With HSE06, we obtain for Pt substituting for Pd in NbPdSi in Pnma (1 in 8) a substitutional energy of -0.5 eV.

With r²SCAN+rVV10, we obtain for a Bi-on-Si substitution in beta-tungsten disilicide (1 in every 18 substituted) a substitutional energy of 5.2 eV.

With PBEsol, we obtain for a Sc-on-Y substitution (8-fold site) in Y5Ge3 in P63/mcm, hexagonal (1 in every 20 substituted) a substitutional energy of 0.0 eV.

Calculations on a Bi-on-Sb substitution in Cu3SbSe4 in I-42m, tetragonal (1 in every 4 substituted) with PBEsol yield a substitutional energy of 0.0 eV.

Calculations on Cl substituting for F (2-fold site) in PdAgF4 in C2/c (1 in 16) with OFR2 (remark: doubtful: it includes the strain energy of another functional's geometry) yield a substitutional energy of 0.8 eV.

With r²SCAN+D3(BJ)-ATM+SOC, we obtain for a Bi-on-Cu substitution in stannite copper zinc germanium sulfide (1 in every 10 substituted) (remark: doubtful: it includes the strain energy of another functional's geometry) a substitutional energy of 3.9 eV.

Calculations on an Ir-on-Pt substitution in Mg6Rh2Pt in P-3m1, trigonal (1 in every 4 substituted) with SevenNet-l3i5 (machine-learned potential) yield a substitutional energy of 1.2 eV.

Calculations on a Cu-on-Ta substitution (site 2 of 2) in 4Hb-tantalum diselenide in P63/mmc, hexagonal (1 in every 12 substituted) with r²SCAN+D3(BJ) yield a substitutional energy of 3.6 eV.

Calculations on a Zr-on-Hf substitution in HfFe4Al in F-43m, cubic (1 in every 4 substituted) with AM05 (remark: doubtful: it includes the strain energy of another functional's geometry) yield a substitutional energy of 0.1 eV.

With r2SCAN, we obtain for Nb substituting for W in a sheet of WMoTe4 (1 in 6) (remark: doubtful) a substitutional energy of -1.2 eV.

Calculations on a Cl-on-Te substitution (next to 3 Bi and 3 Sb) in BiSb3Te3 in C2/m, monoclinic (1 in every 18 substituted) with r²SCAN+rVV10+SOC (remark: doubtful: it includes the strain energy of another functional's geometry) yield a substitutional energy of -0.7 eV.

Calculations on a Sn-on-vanadium substitution in V4AlSe8 in F-43m, cubic (1 in every 8 substituted) with PET-OMat-S (machine-learned potential) yield a substitutional energy of 1.4 eV.

Calculations on S substituting for O (site 2 of 3) in HfTi3O8 in Immm (1 in 32) with HSE06 yield a substitutional energy of 4.4 eV.

Calculations on an Au-on-Ir substitution (site 1 of 2) in Ti6Ir7Al16 in Fm-3m, cubic (1 in every 7 substituted) with HSE06 yield a substitutional energy of 0.9 eV.

With r²SCAN+rVV10, we obtain for a Sn-on-Ga substitution in Ta4ZnGaC2 in P-6m2, hexagonal (1 in every 4 substituted) (remark: doubtful) a substitutional energy of 0.8 eV.

With vdW-DF3-opt2, we obtain for Zn substituting for In in InAlBi2 in I-42d (1 in 8) (remark: doubtful: it includes the strain energy of another functional's geometry) a substitutional energy of 0.3 eV.

Calculations on a Hf-on-Ca substitution in Ca2Pt7GaSi3 in I-4m2, tetragonal (1 in every 4 substituted) with r²SCAN-L (remark: doubtful: it includes the strain energy of another functional's geometry) yield a substitutional energy of 1.0 eV.

Calculations on a Ni-on-Pt substitution in TiIrPt2 in P4/mmm, tetragonal (1 in every 16 substituted) with r²SCAN+rVV10 yield a substitutional energy of 0.5 eV.

Calculations on a Hg-on-Al substitution in Nb4AlC2P in P-6m2, hexagonal (1 in every 4 substituted) with rMS-RPBEl (remark: doubtful: it includes the strain energy of another functional's geometry) yield a substitutional energy of 0.5 eV.

Calculations on an In-on-Sb substitution in enargite-type Cu3SbS4 (1 in every 4 substituted) with PBEsol yield a substitutional energy of -1.2 eV.

With HSE06, we obtain for a Cd-on-Ti substitution in tetragonal strontium titanate in I4/mcm, tetragonal (1 in every 8 substituted) (remark: doubtful: the cell isn't fully relaxed) a substitutional energy of 12.2 eV.

With r2SCAN, we obtain for a Cr-on-Nb substitution in NbW7 in P4/mmm, tetragonal (1 in every 4 substituted) a substitutional energy of 1.0 eV.

Calculations on an As-on-S substitution (next to 4 Cd) in Cd3ZnS2Te2 in Pm, monoclinic (1 in every 8 substituted) with PET-MAD-S 1.6 (machine-learned potential) yield a substitutional energy of 1.7 eV.

Calculations on a Si-on-Ge substitution (site 1 of 3) in Ba2MgAu3Ge4 in P-4m2, tetragonal (1 in every 16 substituted) with PET-MAD-S 1.6 (machine-learned potential) yield a substitutional energy of 0.1 eV.